DFT results

niobium monophosphide (space group P6̄m2, #187), in the unit cell of MoP; LDA+SOC; average DOS within approximately ±0.2 eV of the Fermi level: 0.297 states/eV per atom; avg. Fermi velocity vF: 3.676 10⁵ m/s
TiReSi (space group P6̄2m, #189), +3% axial strain along [0001] at fixed cross-section; PBE; average DOS within approximately ±0.2 eV of the Fermi level: 0.269 states/eV per atom; energy difference ΔE with respect to the unstrained lattice: 12.56 meV atom⁻¹; σ (uniaxial, tension positive): 8.913 GPa
CoAg₂Cu (space group Pmm2, #25), P = 9 GPa; PBE; average DOS within approximately ±0.2 eV of the Fermi level: 0.880 states/eV per atom; spin polarisation near the Fermi level: -65.09 %; largest local spin magnetic moment μ_spin: 1.556 μ_B
lanthanum iron oxide (space group R3̄c, #167), non-spin-polarized; WC; average DOS within approximately ±0.2 eV of the Fermi level: 1.171 states/eV per atom
ZrTiSi₄ (space group Amm2, #38), P = 4 GPa; PBE; average DOS within approximately ±0.2 eV of the Fermi level: 0.222 states/eV per atom
SnC (space group Fm-3m); r²SCAN; average DOS within approximately ±0.2 eV of the Fermi level: 0.389 states/eV per atom; avg. Fermi velocity vF: 6.508 10⁵ m/s; isotropic shear modulus μ (Hill approximation): 108.9 GPa; modulus of elasticity (Hill average): 262.5 GPa; C11: 256.1 GPa; C12: 94.93 GPa
Ta (space group Im-3m); PBE+SOC; average DOS within approximately ±0.2 eV of the Fermi level: 1.404 states/eV per atom; avg. Fermi velocity vF: 5.739 10⁵ m/s
orthorhombic iron tetraboride, P = 10 GPa; LDA; average DOS within approximately ±0.2 eV of the Fermi level: 0.323 states/eV per atom